Simulation summary

Within AMSET in r2SCAN with spin-orbit coupling, GeSeS [I2_12_12_1] (temperature: 300, carriers: holes, doping: 19) is found to have an AMSET-calculated hole mobility μh at room temperature of 17 cm² V⁻¹ s⁻¹, a Seebeck coefficient calculated with AMSET at room temperature and a hole concentration of 10¹⁹ cm⁻³ of 344 uV/K and an AMSET-calculated p-type power factor maximized over carrier concentration at room temperature of 9.6 μW/(cm K²).